When Sr3InP3 in Cmce is calculated with HSE06, the calculated direct band gap is 1.43 eV and the bandgap calculated with spin–orbit coupling (SOC) is 1.43 eV.

We ran r2SCAN+rVV10 on AgLi2KI4 in I-42m and found that its calculated direct band gap is 3.75 eV and its bandgap calculated with spin–orbit coupling (SOC) is 3.49 eV.